DFT results

compound & symmetry & system & functional & result \\
\hline
CsCuHfSe$_{3}$(010) slab & Cmcm, no. 63 & slab: large & the study of adsorption in HSE06 (starting from r2SCAN+rVV10's structures) & adsorption energy of CO by HSE06 -0.12 eV \\
PN$_{2}$H (phospham) & P2$_{1}$2$_{1}$2$_{1}$, no. 19 & (100) face & r²SCAN & semilocal ionisation energy 4.88 eV; semilocal electron affinity -0.53 eV \\
ScAgAl3 & Cmmm & - & r²SCAN & bulk modulus 90 GPa \\
Cu3O2(O2) & P21/c & - & r2SCAN+U+rVV10 & bulk modulus 150 GPa \\